Simulation summary

r²SCAN+U predicts that CaAg2VO4 (calcium silver vanadium oxide) (space group No. 2) has a mass density of 4.66 g cm⁻³ and an energy relative to competing phases of 145 meV atom⁻¹.

r²SCAN+rVV10 predicts that Mn2Sc2S5 (manganese scandium sulfide) (space group No. 8) has a mass density of 3.33 g cm⁻³, an energy relative to competing phases of 16 meV atom⁻¹ and a cohesive energy of 5.13 eV per atom.

r²SCAN+rVV10 predicts that SbTe2 (space group P-3m1) (no spin) has a mass density of 6.56 g cm⁻³, a cohesive energy of 2.64 eV per atom and an electronic density of states at the Fermi level N(E_F) of 0.678 per eV per atom.

r²SCAN+U gives V4SiCO8 (space group P-1) a mass density of 3.82 g cm⁻³.

r²SCAN gives CuAuGe (copper gold germanide) (space group No. 194) a mass density of 10.77 g cm⁻³, an energy relative to competing phases of 217 meV atom⁻¹, a cohesive energy of 3.55 eV per atom and an electronic density of states at the Fermi level N(E_F) of 0.25 per eV per atom.

r²SCAN predicts that Nb16Ni8C3 (niobium nickel carbide) (space group No. 166) has a mass density of 8.45 g cm⁻³, an energy relative to competing phases of 38 meV atom⁻¹, a cohesive energy of 6.35 eV per atom and an electronic density of states at the Fermi level N(E_F) of 1.03 per eV per atom.

r²SCAN predicts that Mn2HfSe4 (manganese hafnium selenide) (space group No. 65) has a mass density of 6.30 g cm⁻³, an energy relative to competing phases of 38 meV atom⁻¹ and a cohesive energy of 4.44 eV per atom.

r²SCAN+U predicts that Zn2FeScO5 (zinc iron scandium oxide) (space group No. 58) has a mass density of 4.95 g cm⁻³ and an energy relative to competing phases of 30 meV atom⁻¹.

r²SCAN gives La3Ti2N5 (lanthanum titanium nitride) (space group No. 139) a mass density of 6.35 g cm⁻³, an energy relative to competing phases of 22 meV atom⁻¹, a cohesive energy of 6.18 eV per atom and an electronic density of states at the Fermi level N(E_F) of 0.39 per eV per atom.

r²SCAN predicts that the Cr-Ru-Al compound CrRuAl3 (space group No. 63) has a mass density of 5.58 g cm⁻³, an energy relative to competing phases of 81 meV atom⁻¹, a cohesive energy of 4.59 eV per atom and an electronic density of states at the Fermi level N(E_F) of 0.17 per eV per atom.

r²SCAN+rVV10 predicts that ordered GeSe0.8S0.2 (space group No. 62) has a mass density of 5.10 g cm⁻³, an energy relative to competing phases of 29 meV atom⁻¹ and a cohesive energy of 3.64 eV per atom.

r²SCAN gives PtAu2MoO6 (platinum gold molybdenum oxide) (space group No. 13) a mass density of 8.77 g cm⁻³, an energy relative to competing phases of 70 meV atom⁻¹ and a cohesive energy of 4.49 eV per atom.